First-principles data

Within GGA-PBEsol, HgPb₂Se₂Te (Cm) is found to have an E_f of -0.32 eV/atom.